compound & system & functional & remark & result \\
\hline
the first transition state in the aqueous oxidation of the Si-H bond of Si(OSiH3)3-H (a cluster model of silicon's native oxide) by H2O2 with HCl & 3 further explicit waters, etchant at 1 mol/L, its parts already together, multistep oxidation; at this point: Si-O forms and H transfer & ωB97M-V/SMD//B3LYP-D4 & - & Si-H WBO (bond to leaving group) 0.81; intrinsic atomic orbital (IAO) charge on the Si center 1.61 e; IAO atomic charge on the departing H atom -0.21 e; bond order (Wiberg) of the nascent Si–O bond 0.35 \\
second transition state in the aqueous oxidation of the Si-H bond of Si(OSiH3)3-H (a cluster model of silicon's native oxide) by H2O2 with NH3 & 3 further explicit waters, etchant at 1 mol/L, its parts already together, multistep oxidation; at this point: H-O forms, Si-H breaks and O-O breaks & ωB97M-V/SMD//B3LYP-D4 & - & Si-H WBO (bond to leaving group) 0.52; intrinsic atomic orbital (IAO) charge on the Si center 1.70 e; IAO atomic charge on the departing H atom -0.17 e \\
first transition state in the aqueous oxidation of the Si-H bond of Si(OH)2F-H by HO2⁻ & 3 further explicit waters, etchant at 1 mol/L, multistep oxidation; at this point: Si-O forms & ωB97M-V/SMD//B3LYP-D4 & - & Si-H WBO (bond to leaving group) 0.82; intrinsic atomic orbital (IAO) charge on the Si center 1.73 e; IAO atomic charge on the departing H atom -0.24 e; bond order (Wiberg) of the nascent Si–O bond 0.10 \\
second transition state in the aqueous cleavage of the Si-H bond of Si(SiH3)3-H (a cluster model of silicon) by H2F3⁻ & 3 further explicit waters, etchant at 1 mol/L, associative path; at this point: Si-H breaks and H transfer & ωB97M-V/SMD//B3LYP-D4 & - & Si-H WBO (bond to leaving group) 0.31; intrinsic atomic orbital (IAO) charge on the Si center 0.45 e; IAO atomic charge on the departing H atom -0.30 e \\
the second transition state in the aqueous cleavage of the Si-H bond of Si(OSiH3)3-H (a cluster model of silicon's native oxide) by water (helped by F⁻) & 3 further explicit waters, etchant at 1 mol/L, associative path; at this point: Si-H breaks and H transfer & ωB97M-V/SMD//B3LYP-D4 & - & Si-H WBO (bond to leaving group) 0.35; intrinsic atomic orbital (IAO) charge on the Si center 1.78 e; IAO atomic charge on the departing H atom -0.28 e \\
the second intermediate in the aqueous cleavage of the Si-H bond of Si-H on the dimer of a nine-atom cage cut from Si(100) and capped with H (a cluster model of silicon) by F⁻ & 3 further explicit waters, etchant at 1 mol/L, associative path; at this point: adduct & ωB97M-V/SMD//B3LYP-D4 & - & Si-H WBO (bond to leaving group) 0.89; intrinsic atomic orbital (IAO) charge on the Si center 0.37 e; IAO atomic charge on the departing H atom -0.14 e; Si–F Wiberg index for the newly created bond 0.26 \\
the intermediate in the aqueous oxidation of the Si-H bond of Si-H at a corner of a ten-atom cage cut from silicon and capped with H, as on a (111) face (a cluster model of silicon) by HO2⁻ & 3 further explicit waters, etchant at 1 mol/L, multistep oxidation; at this point: adduct & ωB97M-V/SMD//B3LYP-D4 & - & Si-H WBO (bond to leaving group) 0.89; intrinsic atomic orbital (IAO) charge on the Si center 0.42 e; IAO atomic charge on the departing H atom -0.15 e; Si–O Wiberg index for the newly created bond 0.40 \\
first transition state in the aqueous cleavage of the Si-H bond of Si(OH)3-H by water & 3 further explicit waters, in pure water, associative path; at this point: Si-O forms and 2 H transfers & ωB97M-V/SMD//B3LYP-D4 & - & Si-H WBO (bond to leaving group) 0.81; intrinsic atomic orbital (IAO) charge on the Si center 1.62 e; IAO atomic charge on the departing H atom -0.26 e; bond order (Wiberg) of the nascent Si–O bond 0.50 \\
the second transition state in the aqueous oxidation of the Si-H bond of Si(SiH3)3-H (a cluster model of silicon) by H2O2 with NH3 & 3 further explicit waters, etchant at 1 mol/L, its parts already together, multistep oxidation; at this point: H-O forms, Si-H breaks and O-O breaks & ωB97M-V/SMD//B3LYP-D4 & probably too high, as this functional overestimates saddles with a long O-O bond & Si-H WBO (bond to leaving group) 0.61; intrinsic atomic orbital (IAO) charge on the Si center 0.35 e; IAO atomic charge on the departing H atom -0.08 e \\
first transition state in the aqueous cleavage of the Si-H bond of Si(OSiH3)3-H (a cluster model of silicon's native oxide) by HF with HCl & 3 further explicit waters, etchant at 1 mol/L, its parts already together, associative path; at this point: Si-F forms and 3 H transfers & ωB97M-V/SMD//B3LYP-D4 & - & Si-H WBO (bond to leaving group) 0.84; intrinsic atomic orbital (IAO) charge on the Si center 1.65 e; IAO atomic charge on the departing H atom -0.20 e; bond order (Wiberg) of the nascent Si–F bond 0.20 \\
first transition state in the aqueous cleavage of the Si-H bond of Si(SiH3)(PH2)(OH)-H (a cluster model of silicon with phosphorus) by HF & 3 further explicit waters, etchant at 1 mol/L, associative path; at this point: Si-F forms and 2 H transfers & ωB97M-V/SMD//B3LYP-D4 & - & Si-H WBO (bond to leaving group) 0.87; intrinsic atomic orbital (IAO) charge on the Si center 0.98 e; IAO atomic charge on the departing H atom -0.19 e; bond order (Wiberg) of the nascent Si–F bond 0.33 \\
transition state in the aqueous oxidation of the Si-H bond of SiH(SiH3)2-H (a cluster model of silicon) by HOCl & 3 further explicit waters, etchant at 1 mol/L, one-step oxidation; at this point: Si-O forms, H-O forms, Si-H breaks, O-Cl breaks and 2 H transfers & ωB97M-V/SMD//B3LYP-D4 & - & Si-H WBO (bond to leaving group) 0.60; intrinsic atomic orbital (IAO) charge on the Si center 0.23 e; IAO atomic charge on the departing H atom 0.03 e; bond order (Wiberg) of the nascent Si–O bond 0.12 \\
the intermediate in the aqueous cleavage of the Si-H bond of SiH2(SiH3)-H (a cluster model of silicon) by F⁻ & 3 further explicit waters, etchant at 1 mol/L, associative path; at this point: adduct & ωB97M-V/SMD//B3LYP-D4 & - & Si-H WBO (bond to leaving group) 0.80; intrinsic atomic orbital (IAO) charge on the Si center 0.56 e; IAO atomic charge on the departing H atom -0.28 e; Si–F Wiberg index for the newly created bond 0.26 \\
second transition state in the aqueous oxidation of the Si-H bond of Si(GeH3)(SiH3)(OH)-H (a cluster model of SiGe) by HO2⁻ & 3 further explicit waters, etchant at 1 mol/L, multistep oxidation; at this point: H-O forms, Si-H breaks, O-O breaks and H transfer & ωB97M-V/SMD//B3LYP-D4 & - & Si-H WBO (bond to leaving group) 0.53; intrinsic atomic orbital (IAO) charge on the Si center 0.91 e; IAO atomic charge on the departing H atom -0.17 e \\
the second transition state in the aqueous cleavage of the Si-H bond of Si(OSiH3)3-H (a cluster model of silicon's native oxide) by water & 3 further explicit waters, in pure water, associative path; at this point: Si-H breaks and H transfer & ωB97M-V/SMD//B3LYP-D4 & - & Si-H WBO (bond to leaving group) 0.34; intrinsic atomic orbital (IAO) charge on the Si center 1.79 e; IAO atomic charge on the departing H atom -0.27 e \\
second transition state in the aqueous cleavage of the Si-H bond of SiH2F-H by water & 3 further explicit waters, in pure water, associative path; at this point: 2 H transfers & ωB97M-V/SMD//B3LYP-D4 & - & Si-H WBO (bond to leaving group) 0.89; intrinsic atomic orbital (IAO) charge on the Si center 1.07 e; IAO atomic charge on the departing H atom -0.22 e \\
the second transition state in the aqueous cleavage of the Si-H bond of Si(OSiH3)3-H (a cluster model of silicon's native oxide) by acid hydrolysis with H3O⁺ & 3 further explicit waters, etchant at 1 mol/L, associative path; at this point: Si-H breaks and 2 H transfers & ωB97M-V/SMD//B3LYP-D4 & - & Si-H WBO (bond to leaving group) 0.39; intrinsic atomic orbital (IAO) charge on the Si center 1.78 e; IAO atomic charge on the departing H atom -0.27 e \\
the intermediate in the aqueous oxidation of the Si-H bond of SiH2(SiH3)-H (a cluster model of silicon) by HO2⁻ & 3 further explicit waters, etchant at 1 mol/L, multistep oxidation; at this point: adduct & ωB97M-V/SMD//B3LYP-D4 & - & Si-H WBO (bond to leaving group) 0.89; intrinsic atomic orbital (IAO) charge on the Si center 0.50 e; IAO atomic charge on the departing H atom -0.18 e; Si–O Wiberg index for the newly created bond 0.30 \\
the intermediate in the aqueous oxidation of the Si-H bond of Si(GeH3)(OH)2-H (a cluster model of SiGe) by HO2⁻ & 3 further explicit waters, etchant at 1 mol/L, multistep oxidation; at this point: adduct & ωB97M-V/SMD//B3LYP-D4 & - & Si-H WBO (bond to leaving group) 0.83; intrinsic atomic orbital (IAO) charge on the Si center 1.30 e; IAO atomic charge on the departing H atom -0.24 e \\
the first intermediate in the aqueous cleavage of the Si-H bond of Si(GeH3)2(OH)-H (a cluster model of SiGe) by F⁻ & 3 further explicit waters, etchant at 1 mol/L, associative path; at this point: adduct & ωB97M-V/SMD//B3LYP-D4 & - & Si-H WBO (bond to leaving group) 0.86; intrinsic atomic orbital (IAO) charge on the Si center 1.00 e; IAO atomic charge on the departing H atom -0.20 e; Si–F Wiberg index for the newly created bond 0.38 \\
fourth transition state in the aqueous oxidation of the Si-H bond of Si(NH2)3-H (a cluster model of hydrogen-rich nitride or polysilazane) by H2O2 & 3 further explicit waters, etchant at 1 mol/L, multistep oxidation; at this point: 2 H transfers & ωB97M-V/SMD//B3LYP-D4 & - & Si-H WBO (bond to leaving group) 0.78; intrinsic atomic orbital (IAO) charge on the Si center 1.48 e; IAO atomic charge on the departing H atom -0.28 e \\
intermediate in the aqueous cleavage of the Si-H bond of Si(SiH3)3-H (a cluster model of silicon) by OH⁻ & 3 further explicit waters, etchant at 1 mol/L, associative path; at this point: adduct & ωB97M-V/SMD//B3LYP-D4 & - & Si-H WBO (bond to leaving group) 0.88; intrinsic atomic orbital (IAO) charge on the Si center 0.41 e; IAO atomic charge on the departing H atom -0.16 e; Si–O Wiberg index for the newly created bond 0.40 \\
aqueous-phase Si(SiH$_3$)$_2$(OH)-H & prior to attack on the bond marked by the dash & ωB97M-V/SMD//B3LYP-D4 & - & Si-H WBO (bond to leaving group) 0.93; intrinsic atomic orbital (IAO) charge on the Si center 0.70 e; IAO atomic charge on the departing H atom -0.14 e; E(HOMO) -9.280 eV; energy of the lowest unoccupied molecular orbital (which may be diffuse) 0.769 eV \\
second transition state in the aqueous oxidation of the Si-H bond of Si(GeH3)2(OH)-H (a cluster model of SiGe) by peracetic acid & 3 further explicit waters, etchant at 1 mol/L, multistep oxidation; at this point: 2 H transfers & ωB97M-V/SMD//B3LYP-D4 & - & Si-H WBO (bond to leaving group) 0.87; intrinsic atomic orbital (IAO) charge on the Si center 0.79 e; IAO atomic charge on the departing H atom -0.17 e \\